{"formula": "P42/nmc tetragonal HfO₂, Tb on 12.5% of cation sites, compensating O vacancies on 3.12% of O sites", "case": "cell and ions relaxed to zero stress, single Hf₂₈Tb₄O₆₂ SQS cell", "xc": "r2SCAN+rVV10", "remark": "this method missed its lab check; the tetragonal cell is distorted, and is tetragonal only on average", "energy relative to the polar orthorhombic Pca2_1 phase [meV per formula unit]": -13.0}
{"formula": "antipolar orthorhombic ZrO₂ (space group Pbca) in which lanthanum substitutes for 6.25% of the cations and chlorine for 3.12% of the anions", "case": "cell and ions relaxed to zero stress, single Zr₃₀La₂O₆₂Cl₂ SQS cell", "xc": "DFT (LDA)", "remark": "not checked against measurements", "energy relative to the polar orthorhombic Pca2_1 phase [meV per formula unit]": -15.3}
{"formula": "non-polar orthorhombic (Pbcn) HfO2 with C on 1.56% of the anion sites and compensating vacancies on 1.56% of the O sites", "case": "stress-free, Hf32CO62 cell", "xc": "DFT-r2SCAN", "remark": "not checked against measurements", "energy relative to the polar orthorhombic Pca2_1 phase [meV per formula unit]": 49.2}
{"formula": "tetragonal (P42/nmc) Hf₀.₅Zr₀.₅O₂ co-doped with 6.25 at.% Mg and 12.5 at.% Nb (cation basis)", "case": "cell and ions relaxed to zero stress, single Hf₁₃Zr₁₃Nb₄Mg₂O₆₄ SQS cell", "xc": "DFT-r2SCAN", "remark": "the same calculation in r2SCAN+rVV10 missed its lab check; the tetragonal cell is distorted, and is tetragonal only on average", "energy relative to the polar orthorhombic Pca2_1 phase [meV per formula unit]": 34.7}
{"formula": "tetragonal (P42/nmc) ZrO2 with V on 12.5% of the cation sites and N on 6.25% of the anion sites", "case": "stress-free, one quasi-random Zr28V4O60N4 cell", "xc": "r2SCAN+rVV10", "remark": "this method missed its lab check; the polar phase is strongly distorted; a more distorted form of the stress-free polar phase is lower; the tetragonal cell is distorted, and is tetragonal only on average", "energy relative to the polar orthorhombic Pca2_1 phase [meV per formula unit]": -17.2}
{"formula": "antipolar orthorhombic (Pbca) HfO2 with Mg on 6.25% of the cation sites and Ta on 12.5% of the cation sites", "case": "stress-free, one quasi-random Hf26Ta4Mg2O64 cell", "xc": "HSE06 on r2SCAN+rVV10 geometries", "remark": "not checked against measurements", "energy relative to the polar orthorhombic Pca2_1 phase [meV per formula unit]": -5.9}
{"formula": "P42/nmc tetragonal Hf₀.₅Zr₀.₅O₂, Tb on 6.25% of cation sites, compensating O vacancies on 1.56% of O sites", "case": "cell and ions relaxed to zero stress, single Hf₁₅Zr₁₅Tb₂O₆₃ SQS cell", "xc": "r2SCAN+rVV10", "remark": "this method missed its lab check", "energy relative to the polar orthorhombic Pca2_1 phase [meV per formula unit]": 18.7}
{"formula": "P42/nmc HfO₂ containing 3.12 cation% Ca, compensating O vacancies on 1.56% and further uncompensated O vacancies on 3.12% of the O sites", "case": "cell and ions relaxed to zero stress, single Hf₃₁CaO₆₁ SQS cell", "xc": "HSE06 on r2SCAN+rVV10 geometries", "remark": "the same calculation in r2SCAN+rVV10 missed its lab check; the tetragonal cell is distorted, and is tetragonal only on average", "energy relative to the polar orthorhombic Pca2_1 phase [meV per formula unit]": 43.8}